First-principles data

formula; space group; case; method; remark; result
α-cristobalite SiO2(101) surface with 4.9 single silanol groups per nm²; -; "band of the C-C stretch of CH bonded to two C and Hf (mixed with the bend of CH bonded to two C and Hf; C-C stretch of CH3 bonded to C; the 3rd highest in wavenumber of 3 such; 2 modes per cell) at the reacting site after the step O-H* + Hf(MeCp)2Me(OMe) → O-Hf(MeCp)2Me* + MeOH, lateral cell size 1.6 nm²"; DFT (PBEsol); "not checked against measurements; the product may have lower forms"; IR intensity per cell with the field normal to the surface 0.0 km/mol
low-density amorphous structure of InGaZnO4 at 5.24 grams per cubic centimetre; -; "Ga atom (bonded to 4 O; to 5 O without the defect; 2.64 Å from the defect) at interstitial H (charge +1; as a hydroxyl; nearest metals Ga at 2.4 Å, Ga at 2.6 Å, In at 2.8 Å, In at 3.1 Å and Zn at 3.3 Å)"; DFT (r2SCAN); "such values missed their lab check; a learned potential made the glass; includes a lasting rearrangement of the glass"; "⁷¹Ga quadrupolar coupling constant C_Q 20.1 MHz; η (EFG) 0.86"
a-InZnO (In:Zn = 5:1); -; "O atom (bonded to 3 In; 3.43 Å from the defect) at an O vacancy holding one H (charge +1; as H on metal; the missing O was bonded to 3 In; nearest metals In at 2.1 Å, In at 2.3 Å, In at 2.4 Å, Zn at 3.1 Å and In at 3.8 Å)"; DFT (r2SCAN); "not checked against measurements; a learned potential made the glass; without the cell's charged background, about 0.2 eV higher per unit of positive charge; with the core hole its sign may differ"; "initial-state oxygen 1s core-electron binding energy minus its mean value in the film without defects 0.18 eV; ΔE_B(O 1s, initial state) with respect to the same site in the defect-free cell 0.00 eV"
diamond cubic silicon; -; Au at a substitutional site paired with Mn at an interstitial site, charge -1, spin 5/2, about C3v symmetry, nucleus: Si with 4 Si at 2.36 to 2.44 Å and 1 Mn at 2.73 Å, 2.73 Å from the atom with the most spin, mean of 3 alike; PBEsol on HSE06 geometries; "not a gapped ground state in this method; sensitive to the k-mesh"; Voronoi spin population of the atom 0.045 electrons
HfO2; Pca21; Ti on Hf's site next to a vacancy of O, charge -2, spin 1, on the O site with 4 Hf at a mean 2.18 Å, about C1 symmetry, nucleus: Ti with 6 O at 2.19 to 2.36 Å, part of the defect and with the most spin; DD-PBE0 on HSE06 geometries; the electron may be partly the host's own; Voronoi spin population of the atom 1.619 electrons
4H-SiC; P63mc; O on C's site next to S on C's site, 4H polytype, charge 0, on the C site with 4 Si at 1.89 Å and the C site with 4 Si at 1.88 to 1.90 Å; DFT (r2SCAN); "such values missed their lab check; the frozen core may make Si's shifts 10 to 20% too large"; "initial-state chemical shift of the silicon 2p binding energy for one atom 3.2 Å from the centre of the defect, referenced to the perfect lattice 0.50 eV; initial-state chemical shift of the silicon 2p binding energy for one atom 3.6 Å from the centre of the defect, referenced to the perfect lattice -0.55 eV"
gas-phase formation of MoBr3Cl and BBrCl2 from MoBr4 and BCl3 via ligand exchange; -; -; transition-state theory with Eckart tunneling on PBE0-D3(BJ)//ωB97X-D3(BJ); "not checked against measurements; one step's saddle wasn't found in DFT"; "log₁₀ of the rate coefficient in cm³ molecule⁻¹ s⁻¹ at 100 °C in the high-pressure limit -17.1; log₁₀ of the rate coefficient in cm³ molecule⁻¹ s⁻¹ at 200 °C in the high-pressure limit -16.4; log₁₀ of the rate coefficient in cm³ molecule⁻¹ s⁻¹ at 300 °C in the high-pressure limit -16.0; log₁₀ of the rate coefficient in cm³ molecule⁻¹ s⁻¹ at 400 °C in the high-pressure limit -15.7"
amorphous In-Ga oxide (In:Ga = 1:2); -; O atom (bonded to 1 In and 2 Ga at 1.82 to 2.11 Å), defect-free, quenched sample 7; HSE06 on r²SCAN geometries; "such values missed their lab check; a learned potential made the glass"; ¹⁷O C_Q 6.24 MHz